Calculated properties

## trigonal Pb2SnSTe2 (space group #164), Se_S, 1 of 4 replaced
DFT (LDA) results
computed electronic gap between occupied and empty levels: 0.048 eV

## tetragonal AgAl (space group #129)
DFT-HSE06 results
computed bandgap: 0.00 eV

## LiInSi2O6 clinopyroxene, (001) surface plane, film 5.1 angstroms in thickness
mBEEF results
ionisation energy: 6.41 eV

## hexagonal BaY3Ru (space group #194), V_Ru^{0}, simulation box of 30 atoms
DFT-r2SCAN results
D(E) averaged from about 0.4 eV below to about 0.4 eV above EF: 1.005 states/eV per atom

## BaGaAl (space group P-6m2)
r²SCAN+D3(BJ)-ATM results
E_f: -0.43 eV per atom

## orthorhombic PbAl2O4 (space group #40)
DFT-r2SCAN results
VRH shear modulus G: 41.48 GPa
Young's modulus E in the Hill approximation: 105.2 GPa
Voigt-Reuss-Hill Poisson ratio ν_VRH: 0.268
longitudinal acoustic velocity (polycrystalline average): 4.910 km s⁻¹
transverse wave speed cT in a polycrystalline solid: 2.765 km s⁻¹
elastic Debye temperature θD: 378.1 K

## monoclinic CaLa2Cu2Al7 (space group #12), Ca_La^{0}, simulation box of 36 atoms
DFT-r2SCAN results
D(E) averaged from about 0.4 eV below to about 0.4 eV above EF: 0.391 states/eV per atom

## cubic La5Ru3Al2 (space group #199), Fe_Ru, 1 of 12 replaced
DFT-r2SCAN results
remark: doubtful: the moment doesn't fit the electron count, so bands are partly filled on this k-mesh
net spin magnetisation per cell: 2.178 Bohr magnetons
largest local spin magnetic moment μ_spin: 2.263 Bohr magnetons

## Hf2Se3Te (space group P3m1), P substituting for Te (site 1 of 2), 1 in 8
r²SCAN+D3(BJ) results
substitution energy E_sub: 0.90 eV

## orthorhombic In3AlSbP2As (space group #46)
DFT-PBEsol results
E_f: -0.17 eV per atom

## ordered Sn0.5Ge0.5Se2, ultrathin sheet
r²SCAN+SOC results
D(E) averaged from about 0.4 eV below to about 0.4 eV above EF: 0.118 states/eV per atom

## BaAg2ZnF8 (space group P-1)
DFT-PBEsol results
D(E) averaged from about 0.4 eV below to about 0.4 eV above EF: 0.399 states/eV per atom

## triclinic Ga5Al3P5As3 (space group #1), V_Ga^{0} (site 2 of 5), simulation box of 32 atoms
DD-r²SCANH results
remark: doubtful: a missing or small moment may come from starting with too little spin, or none
computed electronic gap between occupied and empty levels: 0.000 eV
net spin magnetisation per cell: 0.000 Bohr magnetons
largest local spin magnetic moment μ_spin: 0.000 Bohr magnetons

## triclinic BaVSn2F8 (space group #2), (010) surface plane, film 11.0 angstroms in thickness
HISS results
ionisation energy: 5.07 eV

## Cs2KRbMg2Cd2Sb4 (space group Fmm2)
DFT-PBEsol results
CsRbMgCdSb2–CsKMgCdSb2 mixing energy (Pmm2 endmembers as reference): -0.066 meV atom⁻¹

## ScHfCuGa (space group F-43m), neutral Hf vacancy, 32-atom cell, from the pure elements
DFT-PBEsol results
defect formation energy: 1.46 eV

## monoclinic Ba2TeSeS2 (space group #6)
rev-vdW-DF2 results
volume: 31.4 Å³ per atom

## monoclinic Cu2GeO3 (space group #9)
HISS results
electron effective mass: 0.52 mₑ

## tetragonal FeNi6Ge (space group #123), Mn_Fe, 1 of 4 replaced
DFT-PBEsol results
D(E) averaged from about 0.4 eV below to about 0.4 eV above EF: 0.838 states/eV per atom
spin polarisation in the vicinity of the Fermi level: -21.30 %
net spin magnetisation per cell: 20.71 Bohr magnetons
largest local spin magnetic moment μ_spin: 3.065 Bohr magnetons

## hexagonal La2RuCo3 (space group #194), (10-10) surface plane, film 4.4 angstroms in thickness
DFT-PBEsol results
D(E) averaged from about 0.2 eV below to about 0.2 eV above EF: 1.361 states/eV per atom
spin polarisation in the vicinity of the Fermi level: -48.80 %
largest local spin magnetic moment μ_spin: 1.406 Bohr magnetons

## tetragonal SrAl2Te4 (space group #97)
CAM-B3LYP results
computed largest Eg near the Fermi energy: 4.678 eV
computed electronic gap between occupied and empty levels: 4.678 eV

## Pb2SnSeTe2 (space group P3m1)
PET-MAD-S 1.6 (machine-learned potential) results
E_f: -0.49 eV per atom

## zinc-blende AlP, Mo_Al, 1 of 27 replaced
DFT-r2SCAN results
remark: doubtful: the moment doesn't fit the electron count, so bands are partly filled on this k-mesh
net spin magnetisation per cell: 2.75 Bohr magnetons
largest local spin magnetic moment μ_spin: 1.723 Bohr magnetons

## tetragonal MnFe2Ni (space group #99), (110) surface plane, film 3.4 angstroms in thickness
HISS results
computed bandgap: 0.00 eV

## cubic HfFe5 (space group #216), C_i^{0}, iron-rich, 24 atoms/cell
DFT-r2SCAN results
defect formation energy: 1.18 eV

## monoclinic Ga2Al4As3Sb3 (space group #6), V_As^{0} (site 2 of 3), simulation box of 24 atoms
r²SCANh results
remark: doubtful
net spin magnetisation per cell: 0.000 Bohr magnetons
largest local spin magnetic moment μ_spin: 0.000 Bohr magnetons

## monoclinic GaAl5P4As2 (space group #8)
DFT-r2SCAN results
computed largest Eg near the Fermi energy: 1.913 eV
computed electronic gap between occupied and empty levels: 1.913 eV

## awaruite (Ni3Fe), Be_Ni, 1 of 24 replaced
MS1 results
D(E) averaged from about 0.4 eV below to about 0.4 eV above EF: 0.625 states/eV per atom
spin polarisation in the vicinity of the Fermi level: -57.42 %
largest local spin magnetic moment μ_spin: 3.074 Bohr magnetons

## orthorhombic Hf6Ti6Al3In (space group #42)
DFT-r2SCAN results
D(E) averaged from about 0.4 eV below to about 0.4 eV above EF: 0.875 states/eV per atom
Hf3Ti3Al2–Hf3Ti3In2 mixing energy (Pmm2 endmembers as reference): 5.180 meV atom⁻¹

## monoclinic Ga2AlB2As5 (space group #8), Ge_B (site 1 of 2), 1 of 12 replaced
DFT-HSE06 results
remark: doubtful: it includes the strain energy of another functional's geometry
substitution energy E_sub: 0.53 eV

## Ca4Ir (space group Pm-3m), Fe substituting for Ir, 1 in 8
r²SCAN+rVV10 results
remark: doubtful: it includes the strain energy of another functional's geometry
substitution energy E_sub: 2.07 eV

## tetragonal Rb2NaMnF6 (space group #139)
DFT-r2SCAN results
E_f: -3.05 eV per atom